DFT results

Crystal, Space group, Case, Functional, Remark, Result
monoclinic Cu2SiS3, "Cc, #9", "substitutional Cr on the Cu site (site 1 of 2), doped with 8.33% chromium", DFT (r2SCAN), -, total magnetic moment per cell 5 μ_B; maximum local spin moment 3.831 μ_B
Li3 O4 Ru1, "P2/c, #13", "substitutional Cl on the O site (next to 5 Li and 1 Ru), site fraction 1/16", r²SCAN+D3(BJ), -, total magnetic moment per cell 1 μ_B; maximum local spin moment 1.652 μ_B
ZnIn2GeO6, R3, "Mg substituting for In (site 1 of 2), 1 in 8", r²SCAN+D3(BJ)-ATM, -, total magnetic moment per cell 1 μ_B; maximum local spin moment 0.062 μ_B
rhombohedral BiFeO3, R3c, "Li substituting for Fe, 1 in 8", DFT (PBEsol), -, total magnetic moment per cell 3 μ_B; maximum local spin moment 3.504 μ_B
Al3 Ga4 N5 P2, "Cm, #8", "neutral Ga-site vacancy (site 2 of 4), 28 atoms/cell", r²SCAN+D4, "doubtful: the moment doesn't fit the electron count, so bands are partly filled on this k-mesh", total magnetic moment per cell 2.375 μ_B; maximum local spin moment 0.574 μ_B
chalcopyrite CuGaSe2, I-42d, "Ru substituting for Ga, 1 in 8", SOGGA, -, total magnetic moment per cell 0.987 μ_B; maximum local spin moment 0.584 μ_B
molybdenum(III) iodide, "Pmmn, #59", "substitutional Te on the I site (site 2 of 4), site fraction 1/24", r²SCAN+rVV10, -, total magnetic moment per cell 1 μ_B
1T-hafnium(IV) sulfide, "P-3m1, #164", "substitutional Cr on the Hf site, site fraction 1/9", DFT (r2SCAN), "doubtful: the moment doesn't fit the electron count, so bands are partly filled on this k-mesh", total magnetic moment per cell 2.889 μ_B; maximum local spin moment 2.958 μ_B